Simulation summary

m-HfO$_{2}$($\bar{1}$11) fluorinated to 18.3 F per nm², reaction Hf* + TMEDA(g) → Hf(TMEDA)* (TMEDA = tetramethylethylenediamine) at a top Hf atom (originally bonded to 6 F; already out on the surface, 6.3 Å from its lattice site), rebuilt surface geometry, in-plane cell area 1.31 nm²; HSE06-D3(BJ)//r²SCAN+rVV10 (remark: not checked against measurements; the surface has many rebuilt forms, and lower ones may exist; the surface is metastable, as it has a lower form); ΔE$_{uptake}$ of the ligand -2.73 eV
clean SnO$_{2}$(110) (rutile), reaction Sn* + iPrOH(g) → Sn(OiPr)* + H* (on O) at a top Sn atom (originally bonded to 5 O), surface unit cell of 1.29 nm²; r²SCAN+rVV10 (remark: not checked against measurements; a state may be metastable; sensitive to the slab's thickness); ΔE$_{uptake}$ of the ligand -2.22 eV
GaN(0001), with three Cl for every four top Ga atoms, reaction Ga* + Cl* + HI(g) → GaI* + HCl(g) at a top Ga atom (originally bonded to 3 N and 2 Cl), 1.05 nm² cell; rev-vdW-DF2//r²SCAN+rVV10 (remark: not checked against measurements; the polar slab has an unscreened field); ΔE$_{uptake}$ of the ligand -0.21 eV
(110) face of alpha-PdCl$_{2}$, reaction Pd* + Cl* + HI(g) → PdI* + HCl(g) at a top Pd atom (originally bonded to 4 Cl), surface unit cell of 1.55 nm²; r²SCAN+rVV10 (remark: not checked against measurements); ΔE$_{uptake}$ of the ligand -0.59 eV
ZnF2(101), reaction ZnCl* + F* + SiCl4(g) → ZnCl2* + SiFCl3(g) at a top Zn atom (originally bonded to 5 F), 1.32 nm² cell; rev-vdW-DF2//r²SCAN+rVV10 (remark: not checked against measurements; a state may be metastable); ΔE$_{uptake}$ of the ligand -0.77 eV
pristine CoO(100) surface, reaction Co* + CH3COOH(g) → Co(CH3COO)* + H* (on O) at a top Co atom (originally bonded to 5 O), surface unit cell of 1.42 nm²; r²SCAN+rVV10 (remark: not checked against measurements); ΔE$_{uptake}$ of the ligand -1.57 eV
MnCl$_{2}$ (10$\bar{1}$4) surface, reaction Mn* + THF(g) → Mn(THF)* at a top Mn atom (originally bonded to 5 Cl), surface unit cell of 1.58 nm²; HSE06-D3(BJ)//r²SCAN+rVV10 (remark: not checked against measurements); ΔE$_{uptake}$ of the ligand -1.00 eV
α-Al$_{2}$O$_{3}$(0001) slab with a fluorinated surface holding 10.2 F per nm², reaction Al* + F* + Ga(NMe2)3(g) → Al(NMe2)* + GaF(NMe2)2(g) at a top Al atom (originally bonded to 3 F and 3 O), rebuilt surface geometry, in-plane cell area 1.37 nm²; RPBE//r²SCAN+rVV10 (remark: not checked against measurements; the surface has many rebuilt forms, and lower ones may exist); ΔE$_{uptake}$ of the ligand -0.50 eV